Calculations on Cs2NaTlF6 (space group Fm-3m) with AFQMC on cohesion (with the RPA's size correction) yield a cohesive energy by AFQMC of 3.681 eV per atom and a share of the cohesive energy that comes from correlation of 34 %.
With AFQMC on cohesion (with the RPA's size correction), we obtain for AsMg$_2$P$_3$Si$_2$ (space group C2) a cohesive energy by AFQMC of 3.759 eV per atom and a share of the cohesive energy that comes from correlation of 43 %.
With AFQMC on cohesion (with the RPA's size correction), we obtain for BeCa$_2$N$_2$ (space group C2/m) a cohesive energy by AFQMC of 4.41 eV per atom and a share of the cohesive energy that comes from correlation of 41 %.
Calculations on N$_2$SrTi (space group P4/nmm) with AFQMC on cohesion (with the RPA's size correction) yield a cohesive energy by AFQMC of 5.457 eV per atom and a share of the cohesive energy that comes from correlation of 51 %.
Calculations on K$_2$Na$_2$P$_2$Zn (space group R$\bar{3}$m) with AFQMC on cohesion (with the RPA's size correction) yield a cohesive energy by AFQMC of 2.19 eV per atom and a share of the cohesive energy that comes from correlation of 51 %.
Calculations on Ge$_2$KN$_3$ (space group Cmc2$_1$) with AFQMC on cohesion (with the RPA's size correction) yield a cohesive energy by AFQMC of 4.19 eV per atom and a share of the cohesive energy that comes from correlation of 52 %.
With AFQMC on cohesion (with the RPA's size correction), we obtain for CuGaTe$_4$Zn$_2$ (space group I$\bar{4}$2m) a cohesive energy by AFQMC of 2.831 eV per atom and a share of the cohesive energy that comes from correlation of 49 %.
Calculations on Ruddlesden-Popper Sr2ZrO4 (space group I4/mmm) with AFQMC on cohesion (with the RPA's size correction) yield a cohesive energy by AFQMC of 6.302 eV per atom and a share of the cohesive energy that comes from correlation of 32 %.
With AFQMC on cohesion (with the RPA's size correction), we obtain for Ga2SiSe (space group I-42d) a cohesive energy by AFQMC of 3.612 eV per atom and a share of the cohesive energy that comes from correlation of 42 %.
With AFQMC on cohesion (with the RPA's size correction), we obtain for CaCu$_2$Se$_2$ (space group P$\bar{3}$m1) a cohesive energy by AFQMC of 3.78 eV per atom and a share of the cohesive energy that comes from correlation of 41 %.
Calculations on ClKO$_2$ (space group Cmcm) with AFQMC on cohesion (with the RPA's size correction) yield a cohesive energy by AFQMC of 2.68 eV per atom and a share of the cohesive energy that comes from correlation of 69 %.
With AFQMC on cohesion (with the RPA's size correction), we obtain for wurtzite ZnO (space group P63mc) a cohesive energy by AFQMC of 3.803 eV per atom and a share of the cohesive energy that comes from correlation of 40 %. In the lab, ZnO (P63mc) shows a cohesive energy of 3.78 eV per atom (heats of formation).